DFT results

With r2SCAN meta-GGA, we obtain for Tl2TeCl4I2 [I4/m] a hole conductivity effective mass (directional harmonic mean) of 1.264 m_e, a Voigt–Reuss–Hill shear modulus of 6.46 GPa, a Young's modulus (Voigt–Reuss–Hill average) of 16.75 GPa, an elastic constant C11 of 22.23 GPa and an elastic constant C12 of 5.22 GPa.